Relaxed structures from a DFT study of B at the coincidence interface of Cu(111) with Ti-terminated TiN(111)

They can include metastable forms and reference structures, such as a clean host or a free molecule. Learned potentials proposed many of the starting structures, and made any amorphous part.

A slab (BCu84N27Ti36, net moment 3.5 μB), relaxed in r2SCAN with the first 30 atoms held:
148
Lattice="7.5849 4.3791 0 -7.5849 4.3791 0 0 0 34.93" pbc="T T F"
N -1.696 2.94 12.618
N 3.361 2.94 12.618
N 0.833 7.319 12.618
N 0.833 1.48 12.66
N -4.224 4.399 12.66
N 0.833 4.399 12.66
N 5.889 4.399 12.66
N -1.696 5.859 12.66
N 3.361 5.859 12.66
Ti -2.523 1.507 13.802
Ti 2.534 1.507 13.802
Ti -0.041 2.94 13.802
Ti 5.015 2.94 13.802
Ti -2.523 4.372 13.802
Ti 2.534 4.372 13.802
Ti 0.006 5.886 13.802
Ti 2.487 7.319 13.802
Ti 0.006 8.751 13.802
Cu -1.696 2.94 16.009
Cu 3.361 2.94 16.009
Cu 0.833 7.319 16.009
Cu -0.502 0.866 16.082
Cu -4.089 2.943 16.082
Cu 0.968 2.943 16.082
Cu -5.553 5.011 16.082
Cu -0.496 5.011 16.082
Cu 4.561 5.011 16.082
Cu -3.03 5.244 16.082
Cu 2.026 5.245 16.082
Cu -1.56 7.322 16.082
B 0.833 1.48 5.12
Ti 0.008 0.051 6.475
Ti -2.529 1.481 6.487
Ti 2.484 1.481 6.476
Ti -5.071 2.948 6.487
Ti 0.007 2.91 6.476
Ti 5.045 2.942 6.509
Ti -2.539 4.398 6.509
Ti 2.514 4.392 6.487
Ti -0.008 5.86 6.509
N -3.383 2.936 7.646
N 4.202 4.404 7.646
N 1.68 5.86 7.646
N -0.852 1.48 7.667
N 1.676 2.94 7.667
N -5.909 4.4 7.666
N -0.86 4.412 7.658
N -3.367 5.86 7.658
N -0.86 7.307 7.658
Ti 0.833 1.48 8.901
Ti -1.697 2.946 8.881
Ti 3.367 2.938 8.881
Ti -4.217 4.401 8.877
Ti 0.828 4.404 8.877
Ti 5.888 4.394 8.877
Ti -1.696 5.86 8.881
Ti 3.361 5.859 8.871
Ti 0.829 7.314 8.882
N -2.536 1.481 10.144
N -5.068 2.941 10.144
N 2.518 4.398 10.144
N -0.011 0.017 10.151
N 2.522 1.481 10.151
N -0.012 2.943 10.151
N 5.045 2.942 10.151
N -2.539 4.397 10.151
N -0.007 5.86 10.151
Ti -0.85 1.476 11.424
Ti -3.387 2.939 11.422
Ti 1.67 2.94 11.424
Ti -5.907 4.404 11.424
Ti -0.85 4.403 11.423
Ti 4.205 4.405 11.422
Ti -3.381 5.855 11.423
Ti 1.679 5.855 11.423
Ti -0.857 7.321 11.423
Cu -2.936 2.189 18.154
Cu -0.421 2.241 18.154
Cu 2.12 2.19 18.154
Cu -6.779 4.393 18.154
Cu -4.222 4.401 18.158
Cu -1.723 4.393 18.154
Cu 0.835 4.401 18.158
Cu 3.334 4.393 18.154
Cu 5.891 4.401 18.158
Cu -2.949 6.62 18.154
Cu -0.408 6.569 18.154
Cu 2.107 6.62 18.154
Cu -1.688 1.482 20.222
Cu 0.836 1.48 20.215
Cu -5.488 3.675 20.222
Cu -2.962 3.667 20.222
Cu -0.431 3.676 20.222
Cu 2.095 3.667 20.222
Cu 4.625 3.675 20.222
Cu -4.216 5.861 20.222
Cu -1.693 5.859 20.215
Cu 0.84 5.861 20.222
Cu 3.364 5.859 20.215
Cu -0.433 8.046 20.222
Cu -0.429 0.751 22.286
Cu -4.223 2.94 22.286
Cu -1.694 2.941 22.285
Cu 0.834 2.94 22.285
Cu 3.362 2.941 22.285
Cu -5.487 5.132 22.285
Cu -2.957 5.131 22.286
Cu -0.43 5.132 22.285
Cu 2.099 5.13 22.286
Cu 4.627 5.131 22.285
Cu -1.695 7.319 22.285
Cu 0.834 7.32 22.285
Cu -2.956 2.213 24.351
Cu -0.427 2.212 24.351
Cu 2.101 2.213 24.351
Cu -6.748 4.402 24.351
Cu -4.22 4.402 24.35
Cu -1.692 4.402 24.351
Cu 0.836 4.402 24.35
Cu 3.365 4.402 24.351
Cu 5.893 4.402 24.35
Cu -2.956 6.591 24.351
Cu -0.428 6.592 24.351
Cu 2.101 6.591 24.351
Cu -1.689 1.485 26.41
Cu 0.84 1.484 26.41
Cu -5.481 3.674 26.41
Cu -2.953 3.674 26.41
Cu -0.424 3.674 26.41
Cu 2.103 3.675 26.41
Cu 4.632 3.674 26.41
Cu -4.217 5.864 26.41
Cu -1.688 5.863 26.41
Cu 0.84 5.864 26.41
Cu 3.368 5.863 26.41
Cu -0.425 8.054 26.41
Cu -0.425 0.755 28.452
Cu -4.218 2.944 28.451
Cu -1.689 2.944 28.452
Cu 0.839 2.944 28.451
Cu 3.367 2.944 28.452
Cu -5.481 5.134 28.452
Cu -2.953 5.134 28.452
Cu -0.425 5.134 28.452
Cu 2.104 5.134 28.452
Cu 4.632 5.133 28.452
Cu -1.689 7.323 28.451
Cu 0.839 7.323 28.452

A slab (BCu84N27Ti36, net moment 3.4 μB), relaxed in r2SCAN with the first 30 atoms held:
148
Lattice="7.5849 4.3791 0 -7.5849 4.3791 0 0 0 34.93" pbc="T T F"
N -1.696 2.94 12.618
N 3.361 2.94 12.618
N 0.833 7.319 12.618
N 0.833 1.48 12.66
N -4.224 4.399 12.66
N 0.833 4.399 12.66
N 5.889 4.399 12.66
N -1.696 5.859 12.66
N 3.361 5.859 12.66
Ti -2.523 1.507 13.802
Ti 2.534 1.507 13.802
Ti -0.041 2.94 13.802
Ti 5.015 2.94 13.802
Ti -2.523 4.372 13.802
Ti 2.534 4.372 13.802
Ti 0.006 5.886 13.802
Ti 2.487 7.319 13.802
Ti 0.006 8.751 13.802
Cu -1.696 2.94 16.009
Cu 3.361 2.94 16.009
Cu 0.833 7.319 16.009
Cu -0.502 0.866 16.082
Cu -4.089 2.943 16.082
Cu 0.968 2.943 16.082
Cu -5.553 5.011 16.082
Cu -0.496 5.011 16.082
Cu 4.561 5.011 16.082
Cu -3.03 5.244 16.082
Cu 2.026 5.245 16.082
Cu -1.56 7.322 16.082
B -0.853 7.319 5.074
Ti -2.529 1.466 6.491
Ti 2.518 1.481 6.497
Ti -5.083 2.94 6.492
Ti -0.009 2.94 6.497
Ti 5.084 2.94 6.495
Ti -2.53 4.413 6.492
Ti 2.518 4.398 6.498
Ti 7.556 4.365 6.495
Ti -0.029 5.893 6.494
N -3.381 2.939 7.628
N -0.861 1.488 7.652
N 1.676 2.939 7.653
N -5.898 4.396 7.652
N -0.861 4.391 7.652
N 4.2 4.41 7.652
N -3.384 5.848 7.652
N 1.687 5.862 7.652
N -0.853 7.318 7.748
Ti 0.831 1.476 8.867
Ti -1.7 2.939 8.869
Ti 3.365 2.939 8.871
Ti -4.221 4.395 8.865
Ti 0.831 4.403 8.867
Ti 5.883 4.41 8.889
Ti -1.702 5.848 8.889
Ti 3.363 5.863 8.865
Ti 0.845 7.318 8.893
N 2.52 1.479 10.146
N -0.012 2.94 10.146
N 2.52 4.4 10.146
N -0.009 0.021 10.156
N -2.539 1.482 10.154
N -5.065 2.94 10.155
N 5.044 2.94 10.156
N -2.539 4.397 10.155
N -0.009 5.858 10.156
Ti -0.849 1.477 11.425
Ti -3.386 2.94 11.42
Ti 1.671 2.94 11.417
Ti -5.906 4.405 11.425
Ti -0.849 4.402 11.424
Ti 4.204 4.403 11.424
Ti -3.381 5.855 11.425
Ti 1.678 5.853 11.425
Ti -0.858 7.319 11.424
Cu -2.936 2.189 18.154
Cu -0.421 2.24 18.154
Cu 2.121 2.189 18.154
Cu -6.779 4.393 18.155
Cu -4.222 4.401 18.158
Cu -1.722 4.393 18.155
Cu 0.835 4.401 18.159
Cu 3.334 4.393 18.154
Cu 5.892 4.401 18.158
Cu -2.949 6.62 18.154
Cu -0.407 6.569 18.154
Cu 2.108 6.62 18.154
Cu -1.687 1.482 20.222
Cu 0.836 1.48 20.215
Cu -5.487 3.675 20.222
Cu -2.961 3.666 20.223
Cu -0.431 3.675 20.222
Cu 2.096 3.666 20.223
Cu 4.626 3.675 20.222
Cu -4.215 5.861 20.222
Cu -1.692 5.859 20.215
Cu 0.841 5.861 20.222
Cu 3.365 5.859 20.215
Cu -0.433 8.046 20.223
Cu -0.428 0.751 22.286
Cu -4.222 2.94 22.286
Cu -1.693 2.941 22.286
Cu 0.835 2.94 22.286
Cu 3.364 2.941 22.286
Cu -5.486 5.131 22.285
Cu -2.956 5.13 22.286
Cu -0.429 5.131 22.285
Cu 2.101 5.13 22.286
Cu 4.628 5.131 22.285
Cu -1.694 7.319 22.286
Cu 0.835 7.32 22.286
Cu -2.954 2.212 24.352
Cu -0.426 2.212 24.352
Cu 2.102 2.212 24.352
Cu -6.747 4.402 24.352
Cu -4.219 4.402 24.351
Cu -1.69 4.402 24.352
Cu 0.838 4.402 24.351
Cu 3.366 4.402 24.352
Cu 5.894 4.402 24.351
Cu -2.954 6.591 24.352
Cu -0.426 6.592 24.352
Cu 2.102 6.591 24.352
Cu -1.687 1.484 26.411
Cu 0.842 1.484 26.411
Cu -5.479 3.673 26.411
Cu -2.951 3.674 26.411
Cu -0.423 3.673 26.411
Cu 2.105 3.674 26.411
Cu 4.634 3.673 26.411
Cu -4.215 5.864 26.411
Cu -1.687 5.863 26.411
Cu 0.841 5.864 26.411
Cu 3.37 5.863 26.411
Cu -0.423 8.053 26.411
Cu -0.423 0.754 28.453
Cu -4.216 2.943 28.452
Cu -1.688 2.944 28.453
Cu 0.841 2.943 28.452
Cu 3.369 2.944 28.453
Cu -5.48 5.133 28.453
Cu -2.952 5.133 28.452
Cu -0.423 5.133 28.453
Cu 2.105 5.133 28.453
Cu 4.633 5.133 28.453
Cu -1.688 7.323 28.452
Cu 0.841 7.323 28.453

A slab (BCu83N27Ti36, net moment 5.6 μB), relaxed in r2SCAN with the first 30 atoms held:
147
Lattice="7.5849 4.3791 0 -7.5849 4.3791 0 0 0 34.93" pbc="T T F"
N -1.696 2.94 12.618
N 3.361 2.94 12.618
N 0.833 7.319 12.618
N 0.833 1.48 12.66
N -4.224 4.399 12.66
N 0.833 4.399 12.66
N 5.889 4.399 12.66
N -1.696 5.859 12.66
N 3.361 5.859 12.66
Ti -2.523 1.507 13.802
Ti 2.534 1.507 13.802
Ti -0.041 2.94 13.802
Ti 5.015 2.94 13.802
Ti -2.523 4.372 13.802
Ti 2.534 4.372 13.802
Ti 0.006 5.886 13.802
Ti 2.487 7.319 13.802
Ti 0.006 8.751 13.802
Cu -1.696 2.94 16.009
Cu 3.361 2.94 16.009
Cu 0.833 7.319 16.009
Cu -0.502 0.866 16.082
Cu -4.089 2.943 16.082
Cu 0.968 2.943 16.082
Cu -5.553 5.011 16.082
Cu -0.496 5.011 16.082
Cu 4.561 5.011 16.082
Cu -3.03 5.244 16.082
Cu 2.026 5.245 16.082
Cu -1.56 7.322 16.082
Ti -0.009 0.019 6.502
Ti -2.538 1.479 6.502
Ti 2.519 1.479 6.502
Ti -5.066 2.939 6.502
Ti -0.01 2.939 6.502
Ti 5.047 2.939 6.502
Ti -2.538 4.398 6.502
Ti 2.519 4.398 6.502
Ti -0.009 5.859 6.502
N -0.853 1.479 7.655
N -3.381 2.939 7.655
N 1.676 2.939 7.655
N -5.909 4.399 7.655
N -0.853 4.399 7.655
N 4.204 4.399 7.655
N -3.381 5.859 7.655
N 1.676 5.859 7.655
N -0.852 7.318 7.655
Ti 0.833 1.479 8.877
Ti -1.695 2.939 8.881
Ti 3.361 2.939 8.881
Ti -4.223 4.399 8.877
Ti 0.833 4.399 8.877
Ti 5.89 4.399 8.877
Ti -1.695 5.858 8.877
Ti 3.361 5.858 8.877
Ti 0.833 7.318 8.881
N -0.01 0.019 10.15
N -2.538 1.48 10.149
N 2.519 1.48 10.149
N -5.067 2.939 10.149
N -0.01 2.939 10.15
N 5.046 2.939 10.149
N -2.538 4.398 10.15
N 2.519 4.398 10.149
N -0.009 5.859 10.15
Ti -0.85 1.476 11.424
Ti -3.386 2.939 11.424
Ti 1.671 2.939 11.424
Ti -5.907 4.404 11.424
Ti -0.85 4.404 11.424
Ti 4.206 4.404 11.424
Ti -3.379 5.855 11.424
Ti 1.678 5.855 11.424
Ti -0.858 7.319 11.424
Cu -2.937 2.188 18.154
Cu -0.42 2.241 18.155
Cu 2.121 2.188 18.154
Cu -6.779 4.391 18.153
Cu -4.222 4.399 18.158
Cu -1.723 4.392 18.157
Cu 0.833 4.399 18.159
Cu 3.334 4.391 18.153
Cu 5.891 4.402 18.159
Cu -2.948 6.619 18.154
Cu -0.408 6.568 18.155
Cu 2.106 6.618 18.155
Cu -1.687 1.484 20.222
Cu 0.836 1.478 20.212
Cu -5.488 3.67 20.22
Cu -2.962 3.663 20.226
Cu -0.434 3.675 20.227
Cu 2.096 3.664 20.22
Cu 4.628 3.675 20.22
Cu -4.212 5.857 20.219
Cu -1.692 5.858 20.218
Cu 0.837 5.856 20.222
Cu 3.363 5.856 20.212
Cu -0.432 8.046 20.22
Cu -0.426 0.754 22.284
Cu -4.223 2.933 22.286
Cu -1.695 2.945 22.298
Cu 0.834 2.94 22.28
Cu 3.372 2.939 22.275
Cu -5.481 5.124 22.274
Cu -2.951 5.127 22.294
Cu -0.433 5.13 22.297
Cu 2.099 5.126 22.285
Cu 4.632 5.134 22.28
Cu -1.688 7.321 22.286
Cu 0.834 7.314 22.28
Cu 2.108 2.203 24.314
Cu -6.75 4.391 24.336
Cu -4.217 4.388 24.347
Cu 3.367 4.4 24.338
Cu -2.947 6.588 24.349
Cu -2.964 2.209 24.358
Cu -0.435 2.217 24.356
Cu -1.681 4.39 24.399
Cu 0.825 4.397 24.357
Cu 5.891 4.404 24.351
Cu -0.434 6.592 24.359
Cu 2.092 6.582 24.352
Cu -1.717 1.491 26.408
Cu 0.855 1.48 26.356
Cu -5.488 3.674 26.412
Cu -2.948 3.665 26.433
Cu 2.105 3.655 26.364
Cu 4.623 3.67 26.413
Cu -4.198 5.847 26.377
Cu 3.337 5.85 26.417
Cu -1.685 5.854 26.431
Cu 0.814 5.877 26.409
Cu -0.435 8.079 26.418
Cu -0.351 3.627 26.557
B 1.13 2.756 28.052
Cu -0.377 0.923 28.417
Cu 3.28 2.942 28.44
Cu 1.984 5.018 28.42
Cu 4.603 5.141 28.445
Cu -5.521 5.199 28.44
Cu 0.815 7.342 28.448
Cu -4.271 2.933 28.455
Cu -1.745 2.975 28.484
Cu -2.993 5.156 28.461
Cu -0.481 5.165 28.483
Cu -1.71 7.37 28.454

A slab (BCu83N27Ti36, net moment 5.6 μB), relaxed in r2SCAN with the first 30 atoms held:
147
Lattice="7.5849 4.3791 0 -7.5849 4.3791 0 0 0 34.93" pbc="T T F"
N -1.696 2.94 12.618
N 3.361 2.94 12.618
N 0.833 7.319 12.618
N 0.833 1.48 12.66
N -4.224 4.399 12.66
N 0.833 4.399 12.66
N 5.889 4.399 12.66
N -1.696 5.859 12.66
N 3.361 5.859 12.66
Ti -2.523 1.507 13.802
Ti 2.534 1.507 13.802
Ti -0.041 2.94 13.802
Ti 5.015 2.94 13.802
Ti -2.523 4.372 13.802
Ti 2.534 4.372 13.802
Ti 0.006 5.886 13.802
Ti 2.487 7.319 13.802
Ti 0.006 8.751 13.802
Cu -1.696 2.94 16.009
Cu 3.361 2.94 16.009
Cu 0.833 7.319 16.009
Cu -0.502 0.866 16.082
Cu -4.089 2.943 16.082
Cu 0.968 2.943 16.082
Cu -5.553 5.011 16.082
Cu -0.496 5.011 16.082
Cu 4.561 5.011 16.082
Cu -3.03 5.244 16.082
Cu 2.026 5.245 16.082
Cu -1.56 7.322 16.082
Ti -0.01 0.02 6.503
Ti -2.538 1.48 6.502
Ti 2.518 1.48 6.502
Ti -5.067 2.94 6.503
Ti -0.01 2.94 6.503
Ti 5.046 2.94 6.502
Ti -2.538 4.399 6.502
Ti 2.518 4.399 6.502
Ti -0.01 5.859 6.502
N -0.853 1.48 7.656
N -3.381 2.94 7.656
N 1.676 2.94 7.656
N -5.91 4.399 7.656
N -0.853 4.399 7.656
N 4.204 4.399 7.656
N -3.381 5.859 7.656
N 1.675 5.859 7.656
N -0.853 7.319 7.656
Ti 0.833 1.48 8.877
Ti -1.696 2.94 8.881
Ti 3.361 2.939 8.881
Ti -4.224 4.399 8.877
Ti 0.833 4.399 8.877
Ti 5.889 4.399 8.877
Ti -1.696 5.859 8.877
Ti 3.361 5.859 8.877
Ti 0.833 7.319 8.881
N -0.01 0.02 10.15
N -2.538 1.48 10.15
N 2.518 1.48 10.15
N -5.067 2.94 10.15
N -0.011 2.94 10.15
N 5.046 2.94 10.15
N -2.538 4.399 10.15
N 2.518 4.399 10.15
N -0.01 5.86 10.15
Ti -0.851 1.476 11.425
Ti -3.386 2.94 11.424
Ti 1.67 2.94 11.424
Ti -5.907 4.404 11.424
Ti -0.851 4.404 11.424
Ti 4.206 4.404 11.424
Ti -3.379 5.855 11.425
Ti 1.678 5.855 11.425
Ti -0.858 7.319 11.424
Cu -2.951 6.621 18.15
Cu 2.11 6.621 18.15
Cu -2.932 2.187 18.156
Cu -0.42 2.237 18.161
Cu 2.117 2.188 18.157
Cu -6.778 4.395 18.159
Cu -4.218 4.401 18.157
Cu -1.72 4.393 18.153
Cu 0.833 4.401 18.156
Cu 3.331 4.392 18.153
Cu 5.892 4.402 18.162
Cu -0.407 6.573 18.151
Cu -1.684 1.479 20.238
Cu 0.835 1.478 20.232
Cu -5.478 3.677 20.218
Cu -2.951 3.665 20.221
Cu -0.429 3.673 20.222
Cu 2.089 3.666 20.221
Cu 4.619 3.678 20.217
Cu -4.216 5.86 20.217
Cu -1.693 5.867 20.201
Cu 0.844 5.868 20.21
Cu 3.368 5.86 20.21
Cu -0.431 8.054 20.229
Cu -0.426 5.141 22.25
Cu -0.425 0.769 22.339
Cu -4.203 2.941 22.279
Cu -1.681 2.932 22.304
Cu 0.829 2.932 22.305
Cu 3.352 2.941 22.278
Cu -5.477 5.127 22.292
Cu -2.951 5.134 22.271
Cu 2.102 5.133 22.272
Cu 4.625 5.125 22.292
Cu -1.698 7.333 22.271
Cu 0.846 7.335 22.271
Cu -1.681 4.409 24.312
Cu 0.828 4.41 24.313
Cu -2.97 6.597 24.323
Cu -0.426 6.624 24.292
Cu 2.118 6.596 24.322
Cu -2.954 2.181 24.36
Cu 2.103 2.18 24.363
Cu -6.743 4.41 24.375
Cu -4.187 4.381 24.356
Cu 3.334 4.382 24.357
Cu 5.89 4.411 24.375
Cu -0.423 2.295 24.533
B -0.43 4.043 26.025
Cu -1.694 5.84 26.323
Cu 0.845 5.841 26.325
Cu -5.423 3.615 26.401
Cu -2.748 3.615 26.415
Cu 1.897 3.613 26.415
Cu 4.574 3.616 26.402
Cu -4.221 5.807 26.409
Cu 3.374 5.805 26.407
Cu -0.425 8.003 26.412
Cu -1.679 1.403 26.473
Cu 0.832 1.399 26.473
Cu -0.424 4.82 28.108
Cu -4.191 2.837 28.424
Cu 3.342 2.838 28.427
Cu -2.947 5.022 28.438
Cu 2.097 5.021 28.437
Cu -1.689 7.181 28.407
Cu 0.84 7.18 28.408
Cu -0.425 0.612 28.507
Cu -1.686 2.776 28.525
Cu 0.837 2.775 28.525
Cu -5.47 5 28.466
Cu 4.622 5.002 28.467

A slab (BCu84N27Ti36, net moment 5.6 μB), relaxed in r2SCAN with the first 30 atoms held:
148
Lattice="7.5849 4.3791 0 -7.5849 4.3791 0 0 0 34.93" pbc="T T F"
N -1.696 2.94 12.618
N 3.361 2.94 12.618
N 0.833 7.319 12.618
N 0.833 1.48 12.66
N -4.224 4.399 12.66
N 0.833 4.399 12.66
N 5.889 4.399 12.66
N -1.696 5.859 12.66
N 3.361 5.859 12.66
Ti -2.523 1.507 13.802
Ti 2.534 1.507 13.802
Ti -0.041 2.94 13.802
Ti 5.015 2.94 13.802
Ti -2.523 4.372 13.802
Ti 2.534 4.372 13.802
Ti 0.006 5.886 13.802
Ti 2.487 7.319 13.802
Ti 0.006 8.751 13.802
Cu -1.696 2.94 16.009
Cu 3.361 2.94 16.009
Cu 0.833 7.319 16.009
Cu -0.502 0.866 16.082
Cu -4.089 2.943 16.082
Cu 0.968 2.943 16.082
Cu -5.553 5.011 16.082
Cu -0.496 5.011 16.082
Cu 4.561 5.011 16.082
Cu -3.03 5.244 16.082
Cu 2.026 5.245 16.082
Cu -1.56 7.322 16.082
Ti -0.01 0.019 6.502
Ti -2.538 1.479 6.502
Ti 2.519 1.479 6.502
Ti -5.066 2.939 6.502
Ti -0.01 2.939 6.502
Ti 5.047 2.939 6.502
Ti -2.538 4.398 6.502
Ti 2.519 4.398 6.502
Ti -0.009 5.859 6.502
N -0.853 1.479 7.656
N -3.381 2.939 7.655
N 1.676 2.939 7.655
N -5.909 4.399 7.655
N -0.853 4.399 7.655
N 4.204 4.399 7.655
N -3.381 5.859 7.655
N 1.676 5.859 7.655
N -0.852 7.318 7.655
Ti 0.833 1.479 8.877
Ti -1.695 2.939 8.881
Ti 3.361 2.939 8.881
Ti -4.223 4.399 8.877
Ti 0.833 4.399 8.877
Ti 5.89 4.399 8.877
Ti -1.695 5.858 8.877
Ti 3.361 5.858 8.877
Ti 0.833 7.318 8.881
N -0.01 0.019 10.15
N -2.538 1.48 10.15
N 2.519 1.48 10.15
N -5.067 2.939 10.15
N -0.011 2.939 10.15
N 5.046 2.939 10.15
N -2.538 4.398 10.15
N 2.519 4.398 10.15
N -0.009 5.859 10.15
Ti -0.851 1.475 11.425
Ti -3.386 2.94 11.424
Ti 1.671 2.94 11.424
Ti -5.906 4.403 11.424
Ti -0.85 4.403 11.424
Ti 4.207 4.403 11.424
Ti -3.379 5.855 11.424
Ti 1.678 5.855 11.424
Ti -0.858 7.319 11.425
Cu -2.936 2.188 18.154
Cu -0.422 2.243 18.155
Cu 2.119 2.191 18.153
Cu -6.78 4.393 18.154
Cu -4.223 4.401 18.157
Cu -1.723 4.395 18.154
Cu 0.835 4.403 18.159
Cu 3.335 4.391 18.155
Cu 5.893 4.401 18.159
Cu -2.947 6.62 18.153
Cu -0.406 6.571 18.159
Cu 2.108 6.619 18.154
Cu -1.687 1.482 20.224
Cu 0.831 1.484 20.212
Cu -5.49 3.674 20.218
Cu -2.961 3.666 20.215
Cu -0.432 3.682 20.222
Cu 2.095 3.669 20.222
Cu 4.631 3.674 20.222
Cu -4.216 5.863 20.213
Cu -1.687 5.864 20.217
Cu 0.844 5.863 20.23
Cu 3.365 5.854 20.214
Cu -0.429 8.05 20.23
Cu -0.426 0.76 22.296
Cu -4.222 2.933 22.269
Cu -1.694 2.947 22.281
Cu 3.367 2.942 22.277
Cu 0.829 2.95 22.282
Cu -5.491 5.135 22.265
Cu -2.952 5.134 22.271
Cu -0.423 5.141 22.298
Cu 2.106 5.129 22.296
Cu 4.633 5.126 22.287
Cu -1.682 7.323 22.296
Cu 0.837 7.322 22.305
Cu -2.957 2.203 24.337
Cu 2.086 2.221 24.322
Cu -4.23 4.394 24.295
Cu -1.688 4.412 24.348
Cu -2.944 6.595 24.338
Cu -0.435 2.224 24.358
Cu -6.75 4.405 24.365
Cu 0.841 4.408 24.363
Cu 3.371 4.392 24.362
Cu 5.902 4.404 24.366
Cu -0.437 6.587 24.404
Cu 2.103 6.587 24.365
Cu -4.245 5.873 26.31
Cu -1.685 1.508 26.425
Cu 0.831 1.495 26.412
Cu -5.475 3.673 26.411
Cu -2.955 3.662 26.351
Cu -0.409 3.696 26.42
Cu 2.128 3.665 26.425
Cu 4.662 3.674 26.422
Cu 0.843 5.863 26.44
Cu 3.379 5.856 26.421
Cu -0.42 8.049 26.445
Cu -1.752 5.829 26.54
B -3.565 4.846 27.93
Cu 3.498 2.789 28.448
Cu -0.425 0.81 28.466
Cu -4.188 2.946 28.493
Cu 0.868 2.95 28.459
Cu -1.699 3.063 28.465
Cu -5.513 5.134 28.492
Cu 2.18 5.095 28.466
Cu 4.658 5.127 28.46
Cu -0.301 5.156 28.524
Cu 0.883 7.328 28.48
Cu -1.593 7.375 28.535
Cu -2.529 5.308 29.46
